Computed values

At the binary-encounter-Bethe (BEB) theory on Hartree-Fock orbitals with an ωB97M-V threshold level, gaseous SiCl(NHMe) (name: chloro(methylamido)silicon) (remark: not checked against measurements) shows an electron-impact ionization rate coefficient (Maxwellian electrons, kT = 2 eV) of 3.6e-16 m³/s, an electron-impact ionization rate coefficient (Maxwellian electrons, kT = 3 eV) of 2.7e-15 m³/s, an electron-impact ionization rate coefficient (Maxwellian electrons, kT = 5 eV) of 1.7e-14 m³/s and an electron-impact ionization rate coefficient (Maxwellian electrons, kT = 10 eV) of 8.3e-14 m³/s.

At the binary-encounter-Bethe (BEB) theory on Hartree-Fock orbitals with an ωB97M-V threshold level, gaseous IrCp(chd) (name: (1,3-cyclohexadiene)(cyclopentadienyl)iridium) (remark: not checked against measurements; Hartree-Fock's electronic state may differ from DFT's) shows an electron-impact ionization rate coefficient (Maxwellian electrons, kT = 2 eV) of 1.5e-15 m³/s, an electron-impact ionization rate coefficient (Maxwellian electrons, kT = 3 eV) of 9.1e-15 m³/s, an electron-impact ionization rate coefficient (Maxwellian electrons, kT = 5 eV) of 4.9e-14 m³/s and an electron-impact ionization rate coefficient (Maxwellian electrons, kT = 10 eV) of 2.3e-13 m³/s.